Calculated properties

InGaO₃ II, (10-10) surface plane, terminated by GaO₂ over In₂O₂, from the bulk band edges | DFT (r2SCAN) | VBM depth below vacuum 6.58 eV
CaGeO₃ perovskite (Pnma, #62), (010) surface plane, terminated by CaO over O, from the bulk band edges | DFT (r2SCAN) | VBM depth below vacuum 4.41 eV
CaGa₄O₇ (C2/c, #15), (111) surface plane, terminated by Ca over Ga, from the bulk band edges | hybrid DFT (HSE06) | VBM depth below vacuum 7.82 eV
Ba₃In₂O₅F₂ (I4/mmm, #139), (100) surface plane, terminated by Ba₃In₂O₅F₂ over Ba₃In₂O₅F₂, from the bulk band edges | DFT (r2SCAN) | VBM depth below vacuum 3.89 eV
Ag₃VSe₃S (R3m, #160), (10-11) surface plane, terminated by half a layer of Ag over Se, from the bulk band edges | hybrid DFT (HSE06) | VBM depth below vacuum 4.45 eV
BaGd₂O₄ (Fd-3m, #227), (100) surface plane, terminated by half a layer of Ba over 2 O, from the bulk band edges | DFT (r2SCAN) | VBM depth below vacuum 4.10 eV
CaFe2O4-type BaDy₂S₄, (001) surface plane, terminated by S over BaS, from the bulk band edges | r2SCAN+rVV10 (remark: 4f levels left out) | VBM depth below vacuum 5.82 eV
MgGa₂GeN₄ (I-42m, #121), (001) surface plane, terminated by half a layer of Ga over 2 N, from the bulk band edges | DFT (r2SCAN) | VBM depth below vacuum 5.08 eV
Ga₂GeS (I-42d, #122), (101) surface plane, terminated by half a layer of Ga over S, Ga and S, from the bulk band edges | hybrid DFT (HSE06) | VBM depth below vacuum 5.14 eV
AgAuS4 (P2/c), (010) surface, ending in Ag over 2 S, from the bulk band edges | hybrid DFT (HSE06) | VBM depth below vacuum 5.26 eV
Sc₆WO₁₂ (R-3, #148), (0001) surface plane, terminated by 3 O over 3 O and 3 Sc, from the bulk band edges | hybrid DFT (HSE06) | VBM depth below vacuum 7.75 eV
La₃CoAlS₇ (P6₃, #173), (10-10) surface plane, terminated by S over LaS, from the bulk band edges | hybrid DFT (HSE06) | VBM depth below vacuum 6.12 eV